## inward diffusion of H at the stepped Mo(321) surface, the most weakly bound atom of an adsorbed layer of 10.8 H atoms/nm² (6 per cell), with the others left on the surface, from its most stable site on the surface to that up to 2.15 Å deep, no tunneling
r²SCAN+rVV10 + harmonic transition-state theory on rescaled rev-vdW-DF2 geometries and vibrations results
remark: not checked against measurements; a lower route may have been missed
log₁₀[k(200 °C)/s⁻¹]: -2.3
log₁₀[k(300 °C)/s⁻¹]: 0.4
log₁₀[k(400 °C)/s⁻¹]: 2.3

## O diffusion toward the bulk at the Rh(111) surface, 1.8 O atoms per nm², from the lowest-energy adsorption site to the lowest-energy subsurface site at depth ≤ 2.15 Å
RPBE + harmonic transition-state theory on rescaled rev-vdW-DF2 geometries and vibrations results
log₁₀[k(200 °C)/s⁻¹]: -23.1
log₁₀[k(300 °C)/s⁻¹]: -16.8
log₁₀[k(400 °C)/s⁻¹]: -12.4

## H migration (inward) at Al3Ta(110) (Al termination), θ_H = 1.4 atoms/nm², lowest surface minimum → lowest subsurface minimum ≤ 2.15 Å deep, tunneling excluded
BEEF-vdW + harmonic transition-state theory on rescaled rev-vdW-DF2 geometries and vibrations results
remark: not checked against measurements
log₁₀[k(200 °C)/s⁻¹]: 3.9
log₁₀[k(300 °C)/s⁻¹]: 5.5
log₁₀[k(400 °C)/s⁻¹]: 6.6

## gas-phase reaction SiH3Br → SiH2 + HBr
transition-state theory on PBE0-D3(BJ)//ωB97M-V with Lindemann falloff results
remark: the same calculation in ωB97M-V missed its lab check on main-group rates; the saddle lies below the separated products
log10 of the rate constant in s⁻¹ at 300 °C in 100 Pa of N2: -15.5

## N diffusing outward at the Cu(100) surface, nitrogen at 1.7 atoms/nm², resurfacing from the most favorable site at most 2.15 Å deep to the most favorable surface site
rev-vdW-DF2 + harmonic transition-state theory results
log₁₀[k(200 °C)/s⁻¹]: 12.2
log₁₀[k(300 °C)/s⁻¹]: 12.3
log₁₀[k(400 °C)/s⁻¹]: 12.5

## gas-phase reaction cyclo[CH(SiI3)CHCHCHCH] → cyclo[C(SiI2)CHCHCHCH] + HI
transition-state theory on PBE0-D3(BJ) with Lindemann falloff results
remark: the same calculation in ωB97M-V missed its lab check on main-group rates; the saddle lies below the separated products
log10 of the rate constant in s⁻¹ at 300 °C in 100 Pa of N2: -10.0

## gas-phase reaction Al(dmap)Cl2 → AlHCl2 + CH3N(CH3)CH2C(CH3)O, dmap: 1-dimethylamino-2-propoxide
transition-state theory on ωB97M-V//PBE0-D3(BJ) with Lindemann falloff results
remark: this method missed its lab check on main-group rates; the saddle lies below the separated products
log10 of the rate constant in s⁻¹ at 300 °C in 100 Pa of N2: -9.0

## outward diffusion of H at the ferromagnetic Co(0001) surface, 2.1 at./nm² of H, subsurface-to-surface migration between the most stable sites, starting depth up to 2.15 Å, not corrected for tunneling
BEEF-vdW + harmonic transition-state theory on rescaled rev-vdW-DF2 geometries and vibrations results
log₁₀[k(200 °C)/s⁻¹]: 11.1
log₁₀[k(300 °C)/s⁻¹]: 11.4
log₁₀[k(400 °C)/s⁻¹]: 11.7

## gas-phase reaction SiI3OC(CH3)(CHC(CH3)(O)) → CH3C(O)CHCCH2 + SiI3OH
transition-state theory on r²SCAN-D4//PBE0-D3(BJ) with Lindemann falloff results
remark: the same calculation in ωB97M-V missed its lab check on main-group rates
log10 of the rate constant in s⁻¹ at 300 °C in 100 Pa of N2: -12.0

## amorphous phase of SiO2, reaction Si-O + HF → Si-F + H-O of one molecule with one Si-O bond, one site chosen for a low-lying TS, d(Si–O) = 1.63 Å, ∠Si–O–Si = 125°, 4 O on the attacked Si, 2 Si on the leaving O
transition-state theory on r²SCAN+rVV10 results
remark: not checked against measurements; a learned potential made the glass; may be several orders of magnitude too high; no tunnelling or back reaction
log₁₀ k (k in s⁻¹, from the reactant complex, 25 °C): -2.0
log10 of the reaction rate per bond in s⁻¹ at 25 °C, in equilibrium with the gas at 1 bar: -2.1

## amorphous phase of Ta2O5, reaction Ta-O + HF → Ta-F + H-O of one molecule with one Ta-O bond, attack on Ta bonded to 6 O, cleaving one typical 2.07 Å bond to O that links 3 Ta, at 106° and 106° to that bond
transition-state theory on r²SCAN+rVV10 results
remark: not checked against measurements; a learned potential made the glass; other bonds change too; the search is unsure in glasses with a metal; the attacked bond doesn't fully break; a higher saddle may lie on the way; no tunnelling or back reaction
log₁₀ k (k in s⁻¹, from the reactant complex, 400 °C): 1.2
log10 of the reaction rate per bond in s⁻¹ at 400 °C, in equilibrium with the gas at 1 bar: -4.4
log₁₀ k (k in s⁻¹, from the reactant complex, 900 °C): 6.1
log10 of the reaction rate per bond in s⁻¹ at 900 °C, in equilibrium with the gas at 1 bar: -0.2

## gas-phase reaction SiH3CH3 → CH4 + SiH2
transition-state theory on CCSD(T)//PBE0-D3(BJ) with Lindemann falloff results
remark: the same calculation in ωB97M-V missed its lab check on main-group rates
log10 of the rate constant in s⁻¹ at 300 °C in 100 Pa of N2: -13.4